| Formula | Case | Functional | Result |
|---|---|---|---|
| AlH3 adsorbed on CoAl(110) exposing both Al and Co atoms | - | rev-vdW-DF2 | minimum adsorbate–surface Al–Co distance 2.34 Å; shortest bond between an Al atom of the adsorbate and an Al atom of the surface 2.81 Å; minimum adsorbate–surface H–Co distance 1.53 Å; d_max(Al-H) within the adsorbate 1.99 Å |
| AlHMe2 adsorbed on bare Co(0001) | coverage 1.19 per nm², reacted: split into AlCH3 (on Co), H (on Co) and CH3 (on Co), 1 Al-H and 1 Al-C bonds opened | r2SCAN+rVV10 | shortest Al-Co bond length between adsorbate and surface 2.40 Å; shortest C-Co bond length between adsorbate and surface 2.16 Å; shortest H-Co bond length between adsorbate and surface 1.73 Å |